Calculated properties

Compound & Symmetry & Case & Method & Remark & Result \\
\hline
Mg$_{2}$RuGa & #194 & - & DFT-PBEsol & - & density of states within about 0.2 eV of the Fermi level 0.512 states/eV per atom \\
cubic SrNbO$_{3}$ & - & +1.6% isotropic strain within the (111) plane & DFT-PBEsol & - & density of states within about 0.2 eV of the Fermi level 0.239 states/eV per atom; energy relative to the unstrained cell 5.055 meV/atom; mean in-plane stress, positive in tension 4.066 GPa \\
Cu2CoSnSe4 & I-42m & - & vdW-DF-cx & - & density of states within about 0.2 eV of the Fermi level 0.446 states/eV per atom; spin polarisation near the Fermi level -51.37 %; largest spin moment on one atom 2.023 μB \\
NaTiS$_{2}$ & #164 & at a pressure of 10 GPa & hybrid DFT (HSE06) & - & density of states within about 0.2 eV of the Fermi level 0.404 states/eV per atom; mean Fermi velocity 4.662 10⁵ m/s \\
V$_{5}$Ta & #189 & - & HSE12s+SOC & - & density of states within about 0.2 eV of the Fermi level 1.218 states/eV per atom \\
RuCo7 & Pmmm & - & BLYP & - & density of states within about 0.2 eV of the Fermi level 1.341 states/eV per atom; spin polarisation near the Fermi level -49.06 %; largest spin moment on one atom 1.721 μB \\
Hf$_{2}$NbSe$_{2}$Te$_{4}$ & #156 & +1.5% isotropic strain within the (0001) plane & LDA+SOC & - & density of states within about 0.2 eV of the Fermi level 0.442 states/eV per atom \\
In$_{3}$Ag$_{2}$Co$_{2}$Sb$_{3}$ & #156 & at a pressure of 8 GPa & r²SCAN+SOC & - & density of states within about 0.2 eV of the Fermi level 0.437 states/eV per atom \\
NbWCN & #156 & at a pressure of 6 GPa & DFT (LDA) & - & density of states within about 0.2 eV of the Fermi level 0.451 states/eV per atom \\
Y$_{2}$ZnN & #63 & at the lattice parameters of In$_{2}$ZnN & BEEF-vdW & - & density of states within about 0.2 eV of the Fermi level 0.476 states/eV per atom \\
CaCuAsF & #129 & under uniaxial strain of -0.5% in the [100] direction & r²SCAN+D3(BJ) & - & density of states within about 0.2 eV of the Fermi level 0.352 states/eV per atom; energy relative to the unstrained cell -0.023 meV/atom; uniaxial stress, positive in tension -0.369 GPa \\
RhNi$_{3}$Cu$_{4}$ & #139 & at a pressure of 20 GPa & DFT-PBEsol & - & density of states within about 0.2 eV of the Fermi level 1.412 states/eV per atom; spin polarisation near the Fermi level -28.01 %; largest spin moment on one atom 0.309 μB \\
AlSe & Fm-3m & - & DFT-PBEsol & - & density of states within about 0.2 eV of the Fermi level 0.451 states/eV per atom; mean Fermi velocity 8.613 10⁵ m/s \\
MoCr$_{4}$Ga & #216 & - & r²SCAN+rVV10 & - & density of states within about 0.2 eV of the Fermi level 0.559 states/eV per atom \\
Ta$_{3}$Ni & #223 & - & HSE03 & doubtful: the average over energy may be far from the value at the Fermi level itself, and can even change the other way & density of states within about 0.2 eV of the Fermi level 0.705 states/eV per atom \\
MgLa$_{2}$CoO$_{6}$ & #148 & under uniaxial strain of +0.8% in the [0001] direction & SOGGA11 & - & density of states within about 0.2 eV of the Fermi level 0.595 states/eV per atom; spin polarisation near the Fermi level -99.80 %; largest spin moment on one atom 0.748 μB; energy relative to the unstrained cell 0.282 meV/atom; uniaxial stress, positive in tension 1.579 GPa \\
ZrRhAgSn & #216 & - & r²SCAN+SOC & - & density of states within about 0.2 eV of the Fermi level 0.233 states/eV per atom \\
Ti$_{3}$Si & #225 & - & DFT-PBEsol & - & density of states within about 0.2 eV of the Fermi level 1.051 states/eV per atom; mean Fermi velocity 2.080 10⁵ m/s; spin polarisation near the Fermi level -31.49 %; shear modulus (Hill average) 38.56 GPa; Young's modulus (Hill average) 106.0 GPa; elastic constant C11 160.1 GPa \\
MoB & I41/amd & at 6 GPa & hybrid DFT (HSE06) & - & density of states within about 0.2 eV of the Fermi level 0.265 states/eV per atom \\
CdGa$_{3}$ & #65 & under uniaxial strain of +1% in the [010] direction & DFT (r2SCAN) & - & density of states within about 0.2 eV of the Fermi level 0.343 states/eV per atom; uniaxial stress, positive in tension 0.485 GPa \\
K$_{2}$TaBr$_{6}$ & #225 & under uniaxial strain of +1.2% in the [110] direction & PBEsol+SOC & - & density of states within about 0.2 eV of the Fermi level 0.829 states/eV per atom \\
ZrHf4Co & P4/mmm & +2.4% uniaxial strain along [001] & HSE12 & - & density of states within about 0.2 eV of the Fermi level 0.656 states/eV per atom \\
AmOCl & P4/nmm & +2.25% uniaxial strain along [110], other dimensions held & DFT-PBEsol & doubtful & density of states within about 0.2 eV of the Fermi level 1.573 states/eV per atom; spin polarisation near the Fermi level 100 % \\
Ir$_{2}$InB & #63 & - & DFT (r2SCAN) & doubtful: the average over energy may be far from the value at the Fermi level itself, and can even change the other way & density of states within about 0.2 eV of the Fermi level 0.291 states/eV per atom \\
La$_{2}$GaAl$_{2}$Pb & #187 & at the lattice parameters of La$_{2}$GaAl$_{2}$Ge & hybrid DFT (HSE06) & - & density of states within about 0.2 eV of the Fermi level 0.334 states/eV per atom \\
Mn5Ga2C3 & R-3m & - & DFT (r2SCAN) & - & density of states within about 0.2 eV of the Fermi level 0.440 states/eV per atom; spin polarisation near the Fermi level -36.19 %; largest spin moment on one atom 2.590 μB \\
FeNiLi$_{2}$ & #99 & - & DFT-PBEsol & - & density of states within about 0.2 eV of the Fermi level 0.883 states/eV per atom; mean Fermi velocity 2.958 10⁵ m/s; spin polarisation near the Fermi level -43.69 %; largest spin moment on one atom 2.396 μB; magnetocrystalline anisotropy (positive for an easy axis) 0.006 meV/atom; magnetocrystalline anisotropy per volume (positive for an easy axis) 0.073 MJ/m³ \\
VMoSSe₃ & P3m1 & - & DFT (LDA) & - & density of states within about 0.2 eV of the Fermi level 0.579 states/eV per atom \\
TaNi$_{2}$Al$_{5}$ & #139 & at a pressure of 6 GPa & WC & - & density of states within about 0.2 eV of the Fermi level 0.282 states/eV per atom \\
LaFeSi$_{3}$ & #107 & - & MS-PBEl & - & density of states within about 0.2 eV of the Fermi level 0.442 states/eV per atom \\
Mo4W5 & P-3m1 & - & LDA (VWN) & - & density of states within about 0.2 eV of the Fermi level 0.526 states/eV per atom \\
YIr$_{2}$In & #194 & - & hybrid DFT (HSE06) & - & density of states within about 0.2 eV of the Fermi level 0.567 states/eV per atom \\